Formula  Case  Method  Remark  Fermi level, counted upwards from the conduction band minimum, at which the ion takes two electrons and parts into a neutral O vacancy and a distant ion (charge +1) [eV]
substitutional F at the O site in a-InGaZnO with In:Ga:Zn = 3:1:2  O site with d(O–Ga) = 1.80 Å and d(O–In) = 2.07, 2.24 Å in the defect-free cell  DFT (r2SCAN)  a learned potential made the glass; not checked against measurements; one site in one model  0.57
substitutional F at the O site in a-InGaZnO with In:Ga:Zn = 3:2:1  O site with d(O–Ga) = 1.82 Å, d(O–Zn) = 1.88 Å, d(O–In) = 2.14 Å in the defect-free cell  HSE06 (relaxed in HSE06)  a learned potential made the glass; not checked against measurements; one site in one model  0.49
F on O's site in amorphous In-Zn oxide (In:Zn = 1:2)  at an O site originally bonded to In at 2.11 Å, In at 2.13 Å, In at 2.26 Å, In at 2.32 Å  HISS  a learned potential made the glass; not checked against measurements; one site in one model; may include the glass's own relaxation; includes a lasting rearrangement of the glass  0.23
substitutional F at the O site in amorphous InGaZnO4  O site with d(O–Ga) = 1.89 Å, d(O–Zn) = 1.95 Å, d(O–In) = 2.12 Å in the defect-free cell  hybrid DFT (HSE06)  a learned potential made the glass; not checked against measurements; one site in one model  0.76
Cl on O's site in amorphous In-Ga-Zn oxide (In:Ga:Zn = 1:2:1)  at an O site originally bonded to Ga at 1.95 Å, Ga at 1.98 Å, Zn at 2.03 Å, In at 2.16 Å  DFT (r2SCAN)  a learned potential made the glass; not checked against measurements; one site in one model; may include the glass's own relaxation  0.62
fluorine substituting for oxygen in amorphous gallium zinc oxide with Ga:Zn = 5:1  3-fold O site, pre-defect distances 1.84/1.86 Å to Ga and 2.03 Å to Zn  DD-PBE0  a learned potential made the glass; not checked against measurements; one site in one model; it settled at another place or with other bonds  -0.62
substitutional F at the O site in a-InGaZnO with In:Ga:Zn = 5:1:3  O site with d(O–Ga) = 1.79 Å, d(O–Zn) = 1.88 Å, d(O–In) = 2.10 Å in the defect-free cell  HISS  a learned potential made the glass; not checked against measurements; one site in one model  0.36
chlorine substituting for oxygen in amorphous indium gallium oxide with In:Ga = 2:1  3-fold O site, pre-defect distances 1.86/1.94 Å to Ga and 2.26 Å to In  DFT (r2SCAN)  a learned potential made the glass; not checked against measurements; one site in one model; includes a lasting rearrangement of the glass  1.40
chlorine substituting for oxygen in amorphous indium gallium oxide with In:Ga = 1:2  3-fold O site, pre-defect distances 1.94/1.97 Å to Ga and 2.19 Å to In  DFT (r2SCAN)  a learned potential made the glass; not checked against measurements; one site in one model  1.05
F on O's site in amorphous In-Ga oxide (In:Ga = 3:1)  at an O site originally bonded to Ga at 1.81 Å, Ga at 1.99 Å, In at 2.10 Å  DD-PBE0  a learned potential made the glass; not checked against measurements; one site in one model  0.48
F on O's site in amorphous In-Ga oxide (In:Ga = 1:5)  at an O site originally bonded to Ga at 1.89 Å, Ga at 1.93 Å, Ga at 2.06 Å, Ga at 2.28 Å  DFT (r2SCAN)  a learned potential made the glass; not checked against measurements; one site in one model; includes a lasting rearrangement of the glass  0.76
substitutional Cl at the O site in a-InGaZnO with In:Ga:Zn = 1:1:4  O site originally coordinated by two Zn at 1.97 and 1.97 Å and two In at 2.08 and 2.48 Å  DFT (r2SCAN)  a learned potential made the glass; not checked against measurements; one site in one model; includes a lasting rearrangement of the glass  0.60
fluorine substituting for oxygen in amorphous indium gallium oxide with In:Ga = 1:1  O site with initial bond lengths O–Ga = 1.89, 1.92, 2.20 Å and O–In = 2.16 Å  HISS  a learned potential made the glass; not checked against measurements; one site in one model  0.27
substitutional F at the O site in a-InGaZnO with In:Ga:Zn = 2:1:1  on a fourfold-coordinated O site with In neighbors at 2.10, 2.17, 2.19 and 2.38 Å in the defect-free host  DD-PBE0  a learned potential made the glass; not checked against measurements; one site in one model  0.21
F on O's site in amorphous In-Ga-Zn oxide (In:Ga:Zn = 1:1:2)  at an O site originally bonded to Ga at 1.84 Å, Ga at 1.88 Å, Zn at 1.97 Å  DFT (r2SCAN)  a learned potential made the glass; not checked against measurements; one site in one model; includes a lasting rearrangement of the glass  0.73
Cl on O's site in amorphous In-Ga-Zn oxide (In:Ga:Zn = 1:3:2)  at an O site originally bonded to Ga at 1.89 Å, Zn at 1.99 Å, Zn at 1.99 Å, Zn at 2.00 Å  HSE06 (relaxed in HSE06)  a learned potential made the glass; not checked against measurements; one site in one model; may include the glass's own relaxation; includes a lasting rearrangement of the glass  0.35